At the RPA@r2SCAN level, Al4P3N in Pm-3m (remark: doubtful: the cell and its end members may not have kept one structure) shows a mixing enthalpy with respect to Fm-3m AlN and Fm-3m AlP of 397.8 meV per atom.